We ran PBEsol+D3(BJ) on C3H8ClNO4 in P2_1/c (under 2 GPa) and found that its m_e* is 1.25 mₑ.
We ran hybrid DFT (HSE06) on AgInSn in F-43m and found that its electronic density of states near the Fermi level (within about 0.2 eV) is 0.341 states/eV per atom and its avg. Fermi velocity v_F is 13.51 10⁵ m/s.
When BaZrTiO5 in C2/c (in the unit cell of BaZrGeO5) is calculated with N12-SX, the calculated minimum direct band gap is 5.330 eV and the median photon energy of the optical transitions is 9.831 eV.
When PbBiAsO5 in P-1 is calculated with hybrid DFT (HSE06), the atomic volume is 16.8 Å3/atom.
When Ni2AuIn in Pm-3m is calculated with PET-OMat-S (machine-learned potential), the enthalpy of formation is -0.05 eV/atom.
We ran DFT (PBEsol) on ordered TiP0.5Sb0.5 in P6_3/mmc (ε = +2% along [11-20], all other strain components zero) and found that its electronic density of states near the Fermi level (within about 0.2 eV) is 0.360 states/eV per atom, its E(ε) − E(0) is 3.277 meV atom⁻¹ and its axial stress under uniaxial loading (tensile positive) is 3.784 GPa.
When SrCu2GeSb2 in P-3m1 ((0001) biaxial strain, ε = -2%) is calculated with hybrid DFT (HSE06), the E(ε) − E(0) is 7.076 meV atom⁻¹ and the avg. in-plane stress (+ = tension) is -2.397 GPa.
We ran PET-OMat-S (machine-learned potential) on MnPt3 in P63/mmc (on the lattice of MnFe3) and found that its bulk modulus K is 1133 GPa.
We ran DFT (r2SCAN) on mu-Nb6Co7 in R-3m (at 5 GPa) and found that its magnetic moment per atom is 0.63 μ_B/atom.
When YNi2P2 in P4/nmm is calculated with DFT (r2SCAN), the mass per unit volume is 6.290 g/cm^3, the mean nearest-neighbour distance is 2.410 Å, the lattice parameter a is 3.972 Å, the c-axis lattice parameter is 8.978 Å and the mean first-shell distance at the Ni site is 2.275 Å.
When HfNi2Ru4Zn in Amm2 ((001) biaxial strain, ε = -1.5%) is calculated with hybrid DFT (HSE06), the electronic density of states near the Fermi level (within about 0.2 eV) is 0.637 states/eV per atom, the E(ε) − E(0) is 6.189 meV atom⁻¹ and the avg. in-plane stress (+ = tension) is -4.918 GPa.
We ran r2SCAN+SOC on SrTiH4 in R-3m (under 4 GPa) and found that its calculated bandgap is 0.00 eV.
When ordered WS1.5Se0.5 in Cm is calculated with GW (G0W0 from PBEsol), the calculated minimum direct band gap is 2.023 eV.
When In5Ga3N8 in C2/m is calculated with r2SCAN+SOC, the calculated minimum direct band gap is 0.695 eV.
We ran evGW0@r2SCAN on scandium chloride in P6_3/m and found that its calculated minimum direct band gap is 6.679 eV.
When Y4PdCu2Zn in R-3m is calculated with MACE-MPA-0 (machine-learned potential) (remark: without LO-TO splitting), the maximum zone-center phonon frequency (no LO-TO splitting) is 138 cm⁻¹.
When Ba2HgMoO6 in Fm-3m is calculated with DFT (PBEsol) (remark: without LO-TO splitting), the maximum zone-center phonon frequency (no LO-TO splitting) is 800 cm⁻¹.
When LiNaPb2Cl6 in R3 (R3 order with 38% unlike pairs) is calculated with PET-OMAD-S (machine-learned potential), the atomic volume is 26.6 Å3/atom.
We ran r2SCAN+rVV10 on Ge2BiNbO6 in R3 (in the unit cell of Sn2BiNbO6) and found that its calculated bandgap is 2.24 eV.
When Cu5Zn4In in P4/mmm is calculated with MACE-MPA-0 (machine-learned potential), the wavenumber of the lowest-lying optical phonon at the Brillouin zone centre (negative if imaginary) is 50.90 cm⁻¹.
When Sn3S4SeTe in P3m1 is calculated with HSE06+D3(BJ), the calculated bandgap is 0.00 eV.
When In4Al3Sb7 in R3m (R3m order with 29% unlike pairs) is calculated with DFT (r2SCAN), the calculated minimum direct band gap is 0.621 eV.
When ZrAu6Al in P4/mmm is calculated with r2SCAN+SOC, the electronic density of states near the Fermi level (within about 0.2 eV) is 0.552 states/eV per atom.
We ran MACE-MPA-0 (machine-learned potential) on In4AlN2As3 in Cm (remark: doubtful; without LO-TO splitting) and found that its maximum zone-center phonon frequency (no LO-TO splitting) is 666 cm⁻¹.
We ran DFT-LDA on Hf6CoGa2 in P-62m (at 8 GPa) and found that its atomic volume is 17.2 Å3/atom.
When CaBi2HfO6 in R3 is calculated with hybrid DFT (HSE06), the atomic volume is 15.1 Å3/atom.
We ran DFT (r2SCAN) on VSnO2 in R-3m and found that its magnetic moment per atom is 0.48 μ_B/atom.
When tetragonal CHN (under 1.5 GPa) is calculated with PET-OMAD-S+D3(BJ) (machine-learned potential) (remark: without LO-TO splitting), the maximum zone-center phonon frequency (no LO-TO splitting) is 3014 cm⁻¹.
When Ir3Ru4 in Imm2 is calculated with SevenNet-0 (machine-learned potential), the atomic volume is 14.3 Å3/atom.
We ran MACE-MPA-0 (machine-learned potential) on FeCo4Si in C2/m and found that its enthalpy of formation is -0.15 eV/atom.
When Nb3Co3Al2 in R32 is calculated with DFT (PBEsol), the atomic volume is 13.9 Å3/atom.
We ran AM05 on Pb3ZrTiSnO9 in Cm (-1% biaxial strain in the (010) plane) and found that its m_e* is 0.37 mₑ.